Simulation summary

stannite CdCu₂SiTe₄, Pd incorporated on the Cd sublattice, 1 out of 4
functional: HSE06
calculated largest gap near EF: 0.813 eV
calculated E_LUMO − E_HOMO: 0.000 eV

monoclinic Al₆AsN₃P₂ in Pm
functional: LC-ωPBE
calculated largest gap near EF: 4.924 eV
calculated E_LUMO − E_HOMO: 4.924 eV